Computed values

formula, space group, method, mean density of states in a window of roughly ±0.2 eV centred on EF [states/eV per atom]
AsCu2, P4/nmm, PBEsol+D3(BJ), 0.357
SiSn, P63/mmc, PBE, 0.502